First-principles data

crystal, space group, functional, result
TlInBr4, P2/c, r²SCAN+rVV10, theoretical band gap 3.2 eV
Ti3NbV2P6O24, No. 146, HSE, theoretical least direct gap 1.28 eV